DFT results

Task: estimate the HSE06 result for C8H8CuF6N4Sb (space group P-1).
Answer: computed energy band gap 2.95 eV

Task: estimate the r2SCAN result for YMg4Au5 (space group P4/mmm).
Answer: wavelength of the reflectance dip 620 nm and reflectance R(λ_dip) 74 %